Relaxed structures from a DFT study of interstitial O near the interface of SiO2 on 4H-SiC(11-20)

They can include metastable forms and reference structures, such as a clean host or a free molecule. Learned potentials proposed many of the starting structures, and made any amorphous part.

A periodic cell (C80H4O58Si106), relaxed in HSE06:
248
Lattice="10.6618 0 0 0 10.0772 0 0.455 0.5969 26.1351" pbc="T T T"
C 1.309 9.32 0.244
Si 2.951 0.09 0.446
C 8.144 2.106 0.547
C 2.84 2.03 0.568
C 6.489 9.512 0.608
Si 8.197 0.194 0.739
C 4.618 7.03 0.685
C 10.116 7.227 0.731
Si 6.391 7.611 0.677
Si 1.018 2.572 0.797
Si 6.366 2.706 0.785
C 0.95 4.486 0.818
Si 4.612 5.154 0.754
Si 9.949 5.343 0.818
Si 1.281 7.532 0.782
C 6.372 4.573 0.85
O 0.383 10.011 0.962
C 3.674 9.601 2.14
Si 5.47 0.135 2.158
Si 3.706 2.641 2.18
Si 9.012 2.753 2.174
C 7.304 7.112 2.238
Si 3.748 7.698 2.239
Si 9.085 7.781 2.246
C 5.475 2.022 2.265
C 0.097 2.113 2.348
C 3.7 4.528 2.256
C 9.037 4.637 2.301
Si 1.932 5.145 2.308
Si 7.266 5.231 2.334
C 8.947 9.659 2.342
C 2.007 7.031 2.361
Si 10.644 0.271 2.466
Si 2.799 0.17 3.72
C 2.795 2.059 3.74
Si 8.066 0.196 3.821
C 8.121 2.093 3.751
Si 1.022 2.714 3.836
Si 6.346 2.684 3.797
C 1.034 4.583 3.849
C 6.356 4.574 3.83
Si 4.586 5.194 3.794
Si 9.924 5.221 3.831
C 4.622 7.094 3.778
C 9.933 7.118 3.797
Si 1.046 7.718 3.816
Si 6.389 7.729 3.775
C 1.024 9.611 3.804
C 6.318 9.611 3.755
Si 5.442 0.169 5.299
C 5.458 2.062 5.327
Si 3.684 2.684 5.297
Si 9.015 2.699 5.311
C 3.693 4.575 5.328
C 9.026 4.585 5.348
Si 7.249 5.211 5.349
C 1.931 7.109 5.349
C 7.263 7.107 5.318
Si 3.706 7.728 5.306
Si 9.031 7.74 5.327
C 3.674 9.616 5.283
C 9.006 9.632 5.332
Si 0.13 0.173 5.354
C 0.129 2.065 5.352
Si 1.926 5.217 5.359
Si 2.794 0.171 6.835
C 2.793 2.065 6.837
C 4.59 7.105 6.842
Si 6.363 7.732 6.847
C 6.345 9.62 6.839
Si 8.121 0.178 6.863
C 8.123 2.071 6.851
Si 1.019 2.694 6.881
Si 6.347 2.691 6.863
C 1.029 4.582 6.884
C 6.357 4.58 6.875
Si 4.585 5.21 6.86
Si 9.916 5.216 6.874
C 9.921 7.111 6.861
Si 1.034 7.731 6.874
C 1.02 9.618 6.874
C 5.457 2.067 8.397
C 10.787 2.071 8.417
Si 3.681 2.689 8.377
Si 9.012 2.696 8.394
C 3.693 4.578 8.393
C 9.024 4.583 8.4
Si 1.92 5.212 8.413
Si 7.25 5.213 8.401
C 1.925 7.107 8.402
C 7.255 7.108 8.381
Si 3.699 7.729 8.374
Si 9.028 7.734 8.392
C 3.684 9.617 8.373
C 9.013 9.623 8.394
Si 5.458 10.25 8.38
Si 10.788 10.255 8.406
C 2.786 2.062 9.902
C 8.117 2.07 9.928
Si 6.343 2.692 9.939
C 1.031 4.582 9.948
C 6.362 4.58 9.936
Si 4.587 5.208 9.927
Si 9.92 5.214 9.927
C 4.595 7.102 9.897
C 9.927 7.108 9.922
Si 1.035 7.734 9.933
Si 6.368 7.732 9.912
C 1.013 9.626 9.938
C 6.345 9.622 9.917
Si 2.79 10.247 9.914
Si 8.121 10.252 9.925
Si 1.013 2.694 9.957
Si 3.667 2.685 11.431
C 7.284 7.109 11.436
Si 3.706 7.718 11.423
C 3.678 9.607 11.449
Si 5.441 10.257 11.45
C 5.442 2.071 11.477
C 10.771 2.085 11.513
Si 9.002 2.696 11.464
C 3.697 4.567 11.459
C 9.035 4.584 11.456
Si 1.932 5.215 11.478
Si 7.259 5.212 11.463
C 1.932 7.108 11.458
Si 9.053 7.74 11.457
C 9.007 9.627 11.455
Si 10.781 10.263 11.476
C 2.732 2.039 12.906
C 4.653 7.04 12.889
Si 6.385 7.745 12.942
C 8.082 2.051 12.992
Si 6.329 2.691 13.03
C 1.082 4.627 13.048
C 6.379 4.574 13.014
Si 4.599 5.163 12.999
Si 9.952 5.236 12.967
C 9.957 7.118 12.998
Si 1.075 7.749 13.007
C 0.999 9.625 13.005
C 6.304 9.635 12.978
Si 2.764 10.238 12.981
Si 8.083 10.232 12.984
Si 1.015 2.729 13.061
Si 3.568 2.601 14.425
Si 8.977 2.737 14.437
Si 3.859 7.69 14.383
C 9.036 4.617 14.472
Si 7.285 5.307 14.488
C 2.078 7.214 14.523
C 7.263 7.166 14.485
Si 9.022 7.706 14.519
C 3.713 9.532 14.474
C 8.986 9.562 14.462
Si 10.695 10.224 14.504
C 5.355 2.048 14.553
C 10.722 2.045 14.587
C 3.725 4.504 14.579
Si 1.994 5.334 14.592
Si 5.442 10.229 14.562
H 8.495 9.938 15.367
H 2.878 2.091 15.626
O 4.758 7.277 15.717
O 5.48 2.697 15.847
O 6.428 5.017 15.848
O 0.961 5.069 15.817
O 9.697 6.926 15.842
O 3.057 9.49 15.78
O 6.198 9.476 15.813
Si 10.017 5.32 15.905
Si 6.292 7.832 15.946
Si 1.787 8.419 15.947
O 0.561 9.471 15.852
O 8.459 2.347 15.959
O 0.338 2.443 15.973
Si 4.99 4.282 15.975
Si 9.692 2.814 16.932
O 9.608 4.431 17.208
O 1.671 7.628 17.337
O 4.355 4.585 17.412
O 6.942 7.502 17.393
O 9.698 2.07 18.329
Si 1.716 7.791 18.938
Si 7.158 8.118 18.883
Si 4.538 4.255 18.973
O 8.591 8.88 18.956
O 5.843 9.031 19.138
O 3.287 8.032 19.236
O 3.991 2.79 19.281
O 0.607 8.901 19.343
O 6.1 4.297 19.352
O 3.719 10.418 19.643
O 1.377 6.46 19.801
Si 9.319 2.1 19.894
O 3.714 5.301 19.855
Si 4.403 9.005 19.864
Si 9.815 9.196 19.99
O 7.766 2.435 20.117
O 7.206 7.04 20.069
Si 3.31 1.733 20.259
O 1.72 1.976 20.271
O 9.684 0.649 20.446
Si 6.882 3.675 20.624
O 10.167 3.185 20.727
Si 2.444 5.697 20.759
Si 0.989 2.976 21.306
O 7.765 4.846 21.279
O 1.729 4.403 21.378
O 9.689 8.388 21.373
O 4.611 8.619 21.418
Si 7.153 6.316 21.508
O 3.749 1.782 21.809
O 5.838 3.236 21.752
O 5.618 6.263 22.017
O 3 6.606 21.983
Si 4.422 7.301 22.337
Si 5.027 2.213 22.675
O 7.998 7.024 22.678
O 1.029 2.333 22.795
Si 8.936 8.325 22.793
O 5.945 0.95 23.012
O 8.027 9.601 23.147
Si 7.245 0.693 23.931
O 8.153 2.036 23.94
O 4.526 7.733 23.882
O 4.546 2.897 24.044
O 10.036 8.142 23.957
O 10.068 3.82 24.052
Si 0.886 3.185 24.157
O 2.258 4.059 24.338
O 7.623 4.554 24.47
Si 8.695 3.313 24.771
Si 3.651 3.667 25.129
O 1.18 9.671 25.099
Si 4.086 8.21 25.347
Si 10.376 8.916 25.322
O 4.118 9.85 25.404
O 6.588 10.512 25.404
Si 7.798 5.775 25.545
O 7.485 7.392 25.489
O 0.782 2.485 25.607
O 4.369 5.059 25.568
O 9.31 10.112 25.576
O 9.403 5.626 25.728
O 2.628 7.52 25.672
H 6.047 2.881 25.75
H 1.931 5.461 26.074

A periodic cell (C80H4O58Si106, charge -1, net moment 1 μB), relaxed in HSE06:
248
Lattice="10.6618 0 0 0 10.0772 0 0.455 0.5969 26.1351" pbc="T T T"
C 2.819 2.132 0.563
C 8.106 2.077 0.562
C 6.394 9.493 0.643
Si 8.1 0.187 0.741
Si 4.583 5.168 0.737
C 4.572 7.05 0.689
Si 6.358 7.59 0.688
C 1.048 9.54 0.688
Si 1.019 2.706 0.829
Si 6.342 2.693 0.772
C 0.954 4.573 0.842
C 6.354 4.565 0.83
Si 9.942 5.338 0.829
C 10.053 7.2 0.782
Si 1.19 7.702 0.88
Si 5.46 0.135 2.17
Si 0.145 0.191 2.205
Si 3.688 2.626 2.166
Si 9.032 2.703 2.153
C 9.029 9.647 2.245
C 5.462 2.016 2.269
C 0.137 2.068 2.326
C 3.699 4.529 2.266
C 9.034 4.598 2.298
Si 1.933 5.172 2.314
Si 7.26 5.199 2.322
C 7.284 7.086 2.25
Si 3.738 7.66 2.277
Si 9.058 7.761 2.26
C 1.99 7.043 2.379
C 3.787 9.502 2.433
C 8.14 2.072 3.743
C 6.376 9.6 3.749
Si 2.787 0.16 3.791
Si 8.144 0.183 3.77
C 2.799 2.045 3.758
Si 1.024 2.677 3.828
Si 6.356 2.659 3.786
C 6.362 4.548 3.831
C 1.033 4.561 3.846
Si 4.592 5.165 3.798
Si 9.923 5.201 3.822
C 4.631 7.058 3.811
C 9.929 7.103 3.806
Si 1.047 7.718 3.83
Si 6.39 7.714 3.78
C 1.023 9.605 3.769
Si 0.14 0.164 5.312
Si 5.472 0.155 5.293
C 5.47 2.046 5.329
Si 3.692 2.668 5.298
Si 9.024 2.683 5.301
C 3.697 4.557 5.338
C 9.03 4.57 5.349
Si 7.255 5.194 5.343
C 7.268 7.091 5.328
Si 3.712 7.711 5.321
Si 9.037 7.724 5.328
C 3.697 9.6 5.331
C 9.025 9.615 5.317
C 0.135 2.053 5.356
Si 1.926 5.198 5.353
C 1.934 7.094 5.361
Si 8.135 0.166 6.846
C 2.802 2.054 6.847
C 8.132 2.059 6.849
C 6.361 9.608 6.844
Si 2.805 0.161 6.855
Si 1.026 2.681 6.876
Si 6.356 2.678 6.858
C 1.034 4.57 6.888
C 6.364 4.567 6.878
Si 4.59 5.196 6.862
Si 9.922 5.203 6.869
C 4.597 7.091 6.859
C 9.927 7.099 6.867
Si 1.04 7.723 6.875
Si 6.37 7.719 6.85
C 1.028 9.61 6.859
C 5.465 2.059 8.4
C 10.794 2.062 8.417
Si 3.689 2.681 8.378
Si 9.02 2.686 8.387
C 3.7 4.57 8.401
C 9.03 4.575 8.401
Si 1.926 5.205 8.411
Si 7.256 5.204 8.4
C 1.931 7.1 8.409
C 7.262 7.099 8.39
Si 3.706 7.721 8.383
Si 9.035 7.726 8.392
C 3.694 9.609 8.393
C 9.022 9.615 8.387
Si 5.468 10.242 8.38
Si 10.798 10.246 8.392
C 2.793 2.058 9.908
C 8.124 2.065 9.926
Si 6.35 2.687 9.937
C 6.369 4.576 9.939
Si 4.594 5.204 9.928
Si 9.926 5.209 9.924
C 4.602 7.097 9.908
C 9.933 7.104 9.927
Si 1.042 7.73 9.934
Si 6.376 7.727 9.917
C 1.021 9.621 9.934
C 6.354 9.617 9.921
Si 2.798 10.242 9.921
Si 8.13 10.247 9.917
Si 1.02 2.689 9.951
C 1.038 4.577 9.95
Si 3.674 2.684 11.432
C 7.29 7.108 11.446
Si 3.713 7.717 11.43
C 5.449 2.07 11.48
C 10.777 2.084 11.508
Si 9.007 2.694 11.457
C 3.704 4.566 11.463
C 9.042 4.582 11.456
Si 1.938 5.214 11.478
Si 7.265 5.211 11.464
C 1.939 7.108 11.464
Si 9.06 7.739 11.459
C 3.685 9.607 11.457
C 9.014 9.625 11.453
Si 5.449 10.255 11.451
Si 10.788 10.262 11.468
C 2.739 2.042 12.909
C 4.658 7.043 12.9
C 8.085 2.053 12.985
Si 1.022 2.732 13.05
Si 6.333 2.695 13.031
C 1.088 4.63 13.049
C 6.385 4.579 13.017
Si 4.604 5.166 13.002
Si 9.957 5.239 12.966
C 9.963 7.12 13.002
Si 6.391 7.747 12.953
Si 1.082 7.751 13.011
C 1.006 9.626 13
C 6.31 9.638 12.982
Si 2.771 10.24 12.984
Si 8.088 10.233 12.98
Si 3.573 2.609 14.428
Si 8.983 2.742 14.423
Si 3.865 7.697 14.393
C 9.041 4.622 14.47
Si 7.29 5.313 14.493
C 2.083 7.223 14.535
C 7.266 7.174 14.501
Si 9.027 7.709 14.523
C 3.719 9.539 14.479
C 8.993 9.566 14.458
Si 10.7 10.23 14.491
C 5.359 2.058 14.558
C 10.727 2.05 14.565
C 3.728 4.51 14.579
Si 1.999 5.341 14.594
Si 5.448 10.238 14.566
H 8.505 9.946 15.363
H 2.883 2.099 15.628
O 4.765 7.289 15.728
O 0.967 5.079 15.82
O 9.701 6.929 15.846
O 0.568 9.491 15.842
O 3.066 9.501 15.786
O 6.205 9.49 15.816
O 8.469 2.344 15.941
O 0.351 2.456 15.942
O 5.477 2.709 15.853
O 6.435 5.022 15.851
Si 10.021 5.321 15.907
Si 4.99 4.298 15.981
Si 6.297 7.848 15.971
Si 1.79 8.437 15.959
Si 9.708 2.806 16.911
O 9.612 4.421 17.2
O 4.347 4.642 17.402
O 6.925 7.544 17.433
O 1.657 7.678 17.361
O 9.735 2.029 18.282
Si 7.12 8.184 18.926
Si 4.532 4.322 18.972
Si 1.692 7.873 18.965
O 8.556 8.943 18.993
O 5.804 9.107 19.142
O 4.092 2.815 19.237
O 3.264 8.114 19.255
O 6.085 4.439 19.36
O 0.569 8.978 19.351
O 3.665 10.487 19.707
Si 9.325 2.174 19.84
O 3.655 5.327 19.848
O 1.353 6.551 19.829
Si 4.374 9.086 19.901
O 7.772 2.546 19.968
Si 9.784 9.28 20.022
O 1.738 2.194 20.137
O 7.151 7.129 20.132
Si 3.301 1.853 20.244
O 9.65 0.739 20.459
O 10.156 3.307 20.604
Si 6.889 3.739 20.583
Si 2.416 5.772 20.784
Si 0.955 3.085 21.258
O 7.743 4.906 21.278
O 1.67 4.518 21.415
O 9.666 8.486 21.411
O 4.615 8.681 21.441
Si 7.137 6.367 21.558
O 5.907 3.189 21.701
O 3.709 1.96 21.792
O 3.004 6.684 21.986
O 5.618 6.353 22.125
Si 4.403 7.39 22.396
O 0.974 2.299 22.627
Si 4.998 2.303 22.683
O 8.052 7.021 22.705
Si 8.908 8.376 22.828
O 5.796 0.968 23.079
O 7.884 9.573 23.15
O 4.423 7.87 23.933
Si 7.112 0.663 23.971
O 8.022 1.986 23.994
O 4.627 3.15 23.989
O 10.029 8.227 23.986
O 10.161 3.478 24.074
Si 1.08 2.766 24.216
O 2.158 4.057 24.383
O 2.329 1.563 24.466
O 7.704 4.509 24.459
Si 8.75 3.22 24.761
Si 3.597 3.738 25.086
Si 3.987 8.331 25.415
Si 10.189 8.888 25.441
O 6.445 10.433 25.438
Si 7.826 5.733 25.533
O 7.491 7.363 25.515
O 0.813 9.879 25.54
O 4.287 5.157 25.556
O 3.936 9.945 25.567
O 9.05 10.029 25.559
H 6.012 2.866 25.748
O 9.437 5.606 25.711
O 2.486 7.749 25.713
O 0.626 2.526 25.847
Si 2.839 1.037 25.905
H 1.911 5.535 26.078

A periodic cell (C80H4O58Si106, charge -2), relaxed in HSE06:
248
Lattice="10.6618 0 0 0 10.0772 0 0.455 0.5969 26.1351" pbc="T T T"
C 8.101 2.075 0.566
C 2.82 2.153 0.56
Si 4.575 5.182 0.744
C 4.565 7.061 0.692
Si 6.348 7.595 0.694
C 1.045 9.544 0.664
C 6.381 9.494 0.667
Si 8.083 0.181 0.752
Si 1.027 2.716 0.84
Si 6.333 2.688 0.785
C 6.349 4.564 0.837
Si 9.945 5.342 0.833
C 10.053 7.204 0.78
C 0.958 4.583 0.852
Si 1.196 7.712 0.881
Si 5.38 0.112 2.183
Si 0.165 0.189 2.205
Si 3.689 2.623 2.169
Si 9.036 2.701 2.154
C 9.038 9.65 2.244
C 5.459 2.012 2.277
C 0.142 2.069 2.333
C 3.7 4.532 2.27
C 9.035 4.599 2.3
Si 1.942 5.189 2.319
Si 7.259 5.201 2.325
C 7.284 7.087 2.253
Si 3.732 7.759 2.277
Si 9.057 7.764 2.26
C 3.7 9.567 2.306
C 1.993 7.055 2.382
Si 2.826 0.137 3.731
C 8.142 2.073 3.745
C 6.383 9.605 3.75
Si 8.14 0.18 3.767
C 2.804 2.043 3.762
Si 1.036 2.675 3.829
Si 6.353 2.657 3.782
C 6.362 4.549 3.835
C 1.036 4.563 3.85
Si 4.592 5.182 3.793
Si 9.928 5.203 3.82
C 4.627 7.065 3.804
C 9.93 7.104 3.808
Si 1.051 7.727 3.825
Si 6.382 7.724 3.778
C 1.03 9.608 3.777
Si 0.15 0.163 5.306
Si 5.47 0.15 5.284
C 5.472 2.046 5.333
Si 3.694 2.667 5.29
Si 9.027 2.683 5.296
C 3.7 4.559 5.34
Si 1.931 5.202 5.349
Si 7.256 5.198 5.339
C 7.27 7.093 5.33
Si 3.717 7.722 5.31
Si 9.037 7.728 5.323
C 3.695 9.607 5.336
C 9.032 9.618 5.32
C 0.138 2.055 5.361
C 9.032 4.571 5.351
C 1.938 7.096 5.363
Si 2.813 0.16 6.845
Si 8.138 0.166 6.839
Si 6.372 7.722 6.845
C 6.364 9.609 6.847
C 2.805 2.056 6.85
C 8.135 2.061 6.852
Si 1.03 2.682 6.872
Si 6.358 2.678 6.852
C 1.037 4.572 6.891
C 6.366 4.568 6.88
Si 4.592 5.2 6.855
Si 9.925 5.205 6.864
C 4.6 7.093 6.86
C 9.931 7.101 6.869
Si 1.045 7.726 6.868
C 1.033 9.613 6.865
C 5.468 2.06 8.402
C 10.796 2.064 8.42
Si 3.691 2.682 8.373
Si 9.023 2.687 8.382
C 3.703 4.572 8.402
C 9.033 4.576 8.402
Si 1.93 5.207 8.406
Si 7.259 5.206 8.394
C 1.935 7.102 8.411
C 7.265 7.1 8.392
Si 3.71 7.724 8.376
Si 9.039 7.728 8.386
C 3.697 9.611 8.398
C 9.026 9.617 8.39
Si 5.471 10.242 8.375
Si 10.802 10.247 8.386
C 2.796 2.059 9.91
C 8.127 2.066 9.928
Si 1.023 2.69 9.947
Si 6.353 2.688 9.932
C 6.372 4.577 9.94
Si 4.597 5.205 9.923
Si 9.929 5.21 9.92
C 4.606 7.098 9.909
C 9.937 7.105 9.928
Si 1.046 7.732 9.929
Si 6.379 7.728 9.912
C 1.024 9.623 9.937
C 6.358 9.618 9.924
Si 2.802 10.243 9.917
Si 8.133 10.248 9.912
C 1.041 4.579 9.952
Si 3.677 2.684 11.429
C 7.293 7.109 11.447
Si 3.717 7.718 11.426
Si 5.452 10.256 11.447
C 5.452 2.071 11.481
C 10.78 2.085 11.511
Si 9.01 2.695 11.454
C 3.707 4.567 11.463
C 9.045 4.583 11.457
Si 1.942 5.215 11.474
Si 7.268 5.212 11.46
C 1.942 7.108 11.465
Si 9.063 7.74 11.455
C 3.688 9.607 11.46
C 9.017 9.626 11.454
Si 10.792 10.262 11.465
C 2.741 2.042 12.91
C 4.661 7.044 12.9
Si 6.394 7.747 12.949
C 8.088 2.054 12.987
Si 1.024 2.732 13.048
Si 6.336 2.695 13.028
C 1.091 4.631 13.049
C 6.388 4.579 13.017
Si 4.607 5.167 12.998
Si 9.96 5.239 12.962
C 9.966 7.121 13.002
Si 1.086 7.752 13.008
C 1.009 9.627 13.001
C 6.314 9.638 12.982
Si 2.774 10.241 12.982
Si 8.092 10.233 12.977
Si 3.576 2.609 14.425
Si 8.986 2.743 14.422
Si 3.868 7.697 14.391
C 9.044 4.623 14.47
Si 7.293 5.314 14.49
C 2.086 7.224 14.535
C 7.269 7.174 14.5
Si 9.03 7.71 14.52
C 3.722 9.539 14.479
C 8.996 9.566 14.459
Si 10.704 10.23 14.489
C 5.363 2.058 14.556
C 10.73 2.051 14.566
C 3.732 4.511 14.579
Si 2.002 5.341 14.591
Si 5.451 10.238 14.562
H 8.508 9.945 15.363
H 2.89 2.101 15.629
O 4.767 7.29 15.727
O 6.438 5.022 15.85
O 0.97 5.08 15.819
O 9.704 6.929 15.845
O 0.572 9.492 15.843
O 3.069 9.501 15.788
O 6.207 9.49 15.816
O 8.474 2.346 15.943
O 0.355 2.456 15.944
O 5.483 2.709 15.851
Si 10.025 5.322 15.904
Si 4.994 4.296 15.979
Si 6.3 7.847 15.967
Si 1.793 8.437 15.959
Si 9.713 2.808 16.913
O 9.617 4.424 17.2
O 4.351 4.636 17.4
O 6.929 7.54 17.428
O 1.657 7.679 17.361
O 9.741 2.034 18.285
Si 7.12 8.171 18.926
Si 4.53 4.314 18.971
Si 1.687 7.865 18.968
O 8.551 8.937 18.994
O 5.8 9.087 19.143
O 4.067 2.815 19.234
O 3.255 8.117 19.261
O 6.084 4.417 19.356
O 0.559 8.964 19.355
O 3.686 10.485 19.712
Si 9.329 2.169 19.845
O 3.66 5.333 19.835
O 1.351 6.536 19.819
Si 4.375 9.075 19.912
O 7.775 2.539 19.965
Si 9.776 9.269 20.031
O 1.73 2.16 20.147
O 7.157 7.107 20.12
Si 3.298 1.843 20.254
O 9.649 0.731 20.455
O 10.16 3.295 20.616
Si 6.886 3.725 20.587
Si 2.417 5.759 20.777
Si 0.96 3.061 21.274
O 7.744 4.895 21.273
O 1.681 4.496 21.393
O 9.65 8.481 21.418
O 4.614 8.663 21.447
Si 7.134 6.354 21.555
O 5.9 3.175 21.696
O 3.708 1.957 21.796
O 2.997 6.674 21.975
O 5.609 6.328 22.096
Si 4.4 7.367 22.401
O 0.991 2.285 22.642
Si 4.992 2.304 22.701
O 8.036 7.02 22.699
Si 8.89 8.377 22.842
O 5.79 0.97 23.09
O 7.863 9.573 23.148
O 4.429 7.816 23.935
Si 7.103 0.662 23.995
O 8.01 1.987 23.998
O 4.618 3.174 23.983
O 10.014 8.23 23.99
O 10.153 3.458 24.057
Si 1.085 2.765 24.24
O 2.15 4.075 24.371
O 2.333 1.59 24.514
O 7.708 4.511 24.462
Si 8.748 3.216 24.771
Si 3.582 3.749 25.093
Si 3.985 8.327 25.41
Si 10.175 8.898 25.449
O 3.922 9.937 25.44
Si 7.825 5.73 25.546
O 7.492 7.36 25.52
O 0.771 9.915 25.537
O 6.433 10.436 25.453
O 4.285 5.166 25.558
O 9.013 10.018 25.558
O 9.439 5.598 25.716
O 2.48 7.75 25.708
H 6.01 2.87 25.754
Si 2.883 1.024 25.949
O 0.606 2.567 25.861
H 1.915 5.544 26.089

A periodic cell (C80H4O57Si106), relaxed in r2SCAN:
247
Lattice="10.6618 0 0 0 10.0772 0 0.455 0.5969 26.1351" pbc="T T T"
Si 3.649 0.27 0.428
C 8.155 2.089 0.51
C 2.886 2.101 0.556
C 4.581 7.131 0.615
C 6.543 9.494 0.587
Si 8.232 0.168 0.7
Si 1.083 2.54 0.747
Si 4.583 5.238 0.681
Si 6.362 2.724 0.755
C 0.968 4.474 0.776
C 6.374 4.644 0.785
C 9.992 7.143 0.782
Si 6.368 7.671 0.773
Si 9.976 5.272 0.858
Si 1.046 7.841 0.852
O 0.869 9.464 1.036
Si 5.423 0.197 2.01
C 0.162 2.002 2.248
Si 3.726 2.696 2.17
Si 9.055 2.688 2.152
C 3.709 4.595 2.216
C 3.687 9.579 2.237
Si 0.141 0.133 2.318
C 5.501 2.084 2.253
C 9.04 4.58 2.297
Si 1.923 5.189 2.259
Si 7.267 5.22 2.332
C 1.933 7.084 2.284
C 7.275 7.1 2.283
Si 3.708 7.74 2.253
Si 9.038 7.762 2.307
C 9.033 9.643 2.273
Si 2.823 0.158 3.736
C 2.824 2.064 3.727
C 8.156 2.08 3.729
C 6.363 9.637 3.715
Si 8.118 0.188 3.784
Si 1.048 2.673 3.786
Si 6.373 2.686 3.789
C 1.041 4.566 3.803
C 6.364 4.577 3.82
Si 4.591 5.212 3.781
Si 9.93 5.202 3.83
C 4.604 7.1 3.777
C 9.93 7.104 3.813
Si 1.053 7.724 3.824
Si 6.364 7.766 3.798
C 1.036 9.61 3.824
Si 0.144 0.172 5.342
Si 5.478 0.17 5.273
C 0.149 2.066 5.326
C 5.48 2.066 5.319
Si 3.703 2.683 5.289
Si 9.034 2.691 5.301
C 3.703 4.574 5.314
C 9.031 4.58 5.345
Si 1.93 5.203 5.337
Si 7.254 5.218 5.345
C 1.933 7.097 5.346
C 7.257 7.113 5.328
Si 3.707 7.736 5.311
Si 9.03 7.741 5.342
C 3.699 9.622 5.303
C 9.026 9.629 5.324
Si 2.814 0.172 6.844
C 2.81 2.068 6.836
C 8.139 2.07 6.846
C 4.592 7.106 6.849
C 6.357 9.623 6.842
Si 8.134 0.174 6.855
Si 1.033 2.691 6.867
Si 6.36 2.689 6.86
C 1.036 4.579 6.874
C 6.364 4.58 6.873
Si 4.589 5.211 6.856
Si 9.922 5.213 6.875
C 9.923 7.109 6.871
Si 1.039 7.732 6.874
Si 6.365 7.738 6.858
C 1.034 9.62 6.875
C 5.47 2.069 8.402
C 10.799 2.071 8.412
Si 3.692 2.69 8.38
Si 9.023 2.694 8.394
C 3.7 4.579 8.396
C 9.03 4.583 8.404
Si 1.926 5.212 8.41
Si 7.254 5.214 8.405
C 1.927 7.108 8.407
C 7.257 7.109 8.395
Si 3.703 7.731 8.383
Si 9.032 7.736 8.403
C 3.693 9.619 8.39
C 9.022 9.624 8.398
Si 5.469 10.251 8.385
Si 10.801 10.253 8.407
C 2.796 2.064 9.913
C 8.128 2.071 9.936
Si 6.351 2.693 9.948
C 6.367 4.582 9.946
Si 4.591 5.21 9.934
Si 9.923 5.215 9.935
C 4.597 7.104 9.911
C 9.929 7.11 9.937
Si 1.038 7.736 9.941
Si 6.372 7.735 9.926
C 1.02 9.627 9.949
C 6.352 9.624 9.932
Si 2.799 10.248 9.927
Si 8.129 10.253 9.932
Si 1.022 2.695 9.958
C 1.036 4.583 9.952
Si 3.674 2.687 11.445
Si 3.709 7.72 11.438
C 5.451 2.074 11.496
C 10.779 2.087 11.524
Si 9.008 2.698 11.475
C 3.701 4.569 11.472
C 9.039 4.586 11.47
Si 1.934 5.216 11.488
Si 7.262 5.215 11.477
C 1.933 7.111 11.471
C 7.284 7.112 11.457
Si 9.055 7.742 11.473
C 3.683 9.61 11.469
C 9.012 9.629 11.471
Si 5.448 10.259 11.468
Si 10.788 10.265 11.489
C 2.74 2.043 12.928
C 4.652 7.044 12.911
C 8.088 2.055 13.011
C 6.381 4.579 13.034
Si 4.6 5.167 13.015
Si 9.952 5.238 12.986
C 9.955 7.121 13.021
Si 6.387 7.747 12.966
Si 1.074 7.751 13.021
C 1.002 9.627 13.026
C 6.309 9.639 13.005
Si 2.768 10.241 13.002
Si 8.087 10.235 13.003
Si 1.022 2.732 13.075
Si 6.334 2.697 13.055
C 1.083 4.629 13.062
Si 3.856 7.689 14.404
Si 3.567 2.603 14.454
Si 8.976 2.738 14.459
C 9.037 4.618 14.497
Si 7.285 5.307 14.514
C 2.074 7.214 14.54
C 7.262 7.168 14.516
Si 9.022 7.71 14.545
C 3.723 9.53 14.493
C 8.989 9.566 14.486
Si 10.699 10.225 14.528
C 10.722 2.044 14.602
C 5.356 2.051 14.588
C 3.723 4.508 14.601
Si 1.991 5.334 14.611
Si 5.45 10.232 14.596
H 8.498 9.944 15.39
H 2.865 2.092 15.646
O 4.751 7.266 15.743
O 0.961 5.064 15.842
O 3.059 9.485 15.82
O 5.458 2.709 15.906
O 6.431 5.017 15.878
Si 10.016 5.321 15.933
O 9.698 6.931 15.875
O 0.56 9.474 15.883
O 6.197 9.471 15.853
O 8.452 2.346 15.983
O 0.341 2.435 16.013
Si 4.977 4.304 16.005
Si 6.285 7.823 15.977
Si 1.783 8.413 15.965
Si 9.686 2.809 16.959
O 9.605 4.429 17.241
O 1.659 7.6 17.346
O 4.33 4.664 17.434
O 6.906 7.482 17.442
O 9.684 2.063 18.361
Si 1.709 7.817 18.939
Si 7.103 8.145 18.914
Si 4.531 4.338 18.995
O 8.56 8.867 18.99
O 5.821 9.117 19.117
O 3.282 8.071 19.225
O 3.985 2.869 19.297
O 6.106 4.353 19.339
O 0.593 8.943 19.304
O 3.674 10.476 19.586
O 1.381 6.51 19.845
Si 4.377 9.073 19.841
Si 9.307 2.117 19.927
O 3.75 5.378 19.936
Si 9.81 9.209 19.98
Si 3.284 1.785 20.23
O 1.697 2.054 20.229
O 7.758 2.482 20.154
O 7.055 7.112 20.152
O 9.654 0.653 20.484
Si 6.853 3.72 20.627
O 10.147 3.222 20.752
Si 2.455 5.772 20.821
Si 0.986 3.035 21.297
O 7.657 4.914 21.342
O 9.733 8.341 21.344
O 1.734 4.458 21.412
O 4.584 8.714 21.404
Si 7.03 6.376 21.587
O 5.783 3.256 21.722
O 3.712 1.785 21.791
O 2.96 6.71 22.052
O 5.544 6.416 22.24
O 1.667 9.459 22.244
Si 4.337 7.491 22.44
Si 4.997 2.222 22.65
O 7.962 7.05 22.715
Si 8.951 8.312 22.736
O 1.044 2.325 22.758
O 5.915 0.94 22.961
O 8.081 9.628 23.055
C 1.894 9.89 23.261
Si 7.224 0.659 23.862
O 8.115 2.009 23.939
O 4.324 8.138 23.93
O 4.551 2.911 24.027
O 9.968 8.035 23.983
O 10.095 3.742 24.063
Si 0.914 3.106 24.166
O 2.25 4.031 24.336
O 7.675 4.559 24.426
Si 8.706 3.271 24.761
Si 3.671 3.703 25.122
O 6.597 10.28 25.301
Si 3.934 8.674 25.44
O 4.348 5.15 25.483
Si 7.882 5.744 25.525
Si 9.522 8.372 25.488
O 0.84 2.342 25.595
O 7.86 7.542 25.582
O 9.393 9.992 25.577
H 6.067 2.906 25.704
O 9.477 5.582 25.701
O 2.377 8.123 25.65
H 1.904 5.502 26.027
